Simulation summary

Q: What does r²SCAN+rVV10 give for acetic acid adsorbed on Si(100)-(2×1), with one Br on each dimer atom (molecularly adsorbed at 0.85 per nm²)?
A: The shortest nonbonded distance from adsorbate H to surface Br is 2.84 Å, the largest change in C-H bond length on adsorption is -0.006 Å, the largest change in C-O bond length on adsorption is -0.005 Å and the largest change in O-H bond length on adsorption is 0.003 Å.